{"formula": "bare RuAl(110) following fluorine adsorption, 16.0 × 10¹⁴ cm⁻² F added", "case": "removal of one surface atom as RuF5(g), A = 1.00 nm² per surface cell", "xc": "rev-vdW-DF2//r2SCAN+rVV10", "remark": "not checked against measurements; a rebuilt layer, which a real surface needn't reach; an upper bound; r2SCAN+rVV10's magnetism here may be an artefact", "energy of removal at the most favourable site found, using surface ligands where any are needed [eV]": 11.58}
{"formula": "hydroxylated monoclinic ZrO2 (-111) facet with 4.5 μ-OH groups per nm²", "case": "surface Zr atom (bonded to 6 O, and to Cl of the adsorbate; 1.6 Å below the adsorbate-free surface's top heavy atom; one of 2 alike) beside intact adsorbed HfCl4, adsorbed at an areal density of 0.75/nm²", "xc": "r2SCAN ΔSCF on r2SCAN+rVV10 geometries", "remark": "its lab check passed, but had no case like this; its calibration, in a metal, may not carry over; a bond of the surface opens; less sure for a transition metal in a compound", "binding energy E_b of the zirconium 3d5/2 level with respect to the vacuum level of the surface without adsorbates (calibrated to one measured line) [eV]": 186.23}